First-principles data

ordered Sn₀.₅Ge₀.₅O in P4/nmm, tetragonal, uniaxial [110] strain of +3%, laterally clamped | PBE0@PBE | computed lowest direct band-gap energy E_dir: 3.247 eV
ordered Cd₀.₇₅Zn₀.₂₅Se in Pm, monoclinic, under 8 GPa pressure | DFT-PBEsol | V/N: 23.8 Å3/atom
SnZnO₃ in R3c, rhombohedral | PBE0@PBE | computed lowest direct band-gap energy E_dir: 3.468 eV [observed: band gap = 3.4 eV]
SnNbCa₂O₆ in I4/m, tetragonal, under 5 GPa pressure | DFT-r2SCAN | length of lattice vector a: 5.538 Å | length of lattice vector c: 8.042 Å | mass density: 5.221 g/cc | average distance from each atom to its closest neighbor: 2.097 Å | minimum distance from Nb to its nearest neighbors: 1.970 Å | maximum distance from Nb to its first-shell neighbors: 2.039 Å
α-Zn₃P₂ in P4₂/nmc, tetragonal, under biaxial strain of +2% in the (100) plane | PET-OMAD-S+D3(BJ) (machine-learned potential) | strain-induced change in total energy: 6.408 meV atom⁻¹ | average in-plane normal stress (+ tensile, − compressive): 2.953 GPa
NiAs-type MgS in P63/mmc | DFT (LDA) | total-energy difference E − E_P63mc: -93.14 meV atom⁻¹
Rh₆WTa in P4/mmm, tetragonal, in the unit cell of TaWCo₆ | DFT-PBEsol | density of states N(E) averaged over approximately E_F ± 0.2 eV: 0.415 states/eV per atom
HfVN2 in Pmmn | MACE-MPA-0 (machine-learned potential) | shear modulus (VRH average): 114.4 GPa | Young's modulus E in the Hill approximation: 294.7 GPa | ν_H: 0.288 | longitudinal wave velocity of the polycrystalline aggregate: 6.072 km s⁻¹ | transverse elastic wave velocity in the polycrystal: 3.312 km s⁻¹ | Debye temperature (elastic): 506.3 K